First-principles data

Calculations on lutetium monotelluride (LuTe) in Fm-3m (on the lattice of LuSe) with DFT-PBE yield an electronic density of states near the Fermi level (within about 0.2 eV) of 0.431 states/eV per atom and a mean magnitude of the group velocity on the Fermi surface of 9.603 10⁵ m/s.
Calculations on L12 Pt₃Fe with DFT-PBE (remark: not the ground state) yield an electronic density of states near the Fermi level (within about 0.2 eV) of 1.085 states/eV per atom, a mean magnitude of the group velocity on the Fermi surface of 3.278 10⁵ m/s, a spin polarization around the Fermi energy of -35.97 % and a largest local magnetic moment (spin contribution) of 3.229 μ_B. Measurements on it find an ordered moment of 3.3 μB (Cu3Au type, for Fe, atomically ordered, neutron diffraction).
Calculations on C2 N3 Ti1 Zr4 in I4/mmm with LDA (VWN) yield an electronic density of states near the Fermi level (within about 0.2 eV) of 0.317 states/eV per atom.
Calculations on Hf1 N5 Zr4 in I4/m with WC yield an electronic density of states near the Fermi level (within about 0.2 eV) of 0.318 states/eV per atom.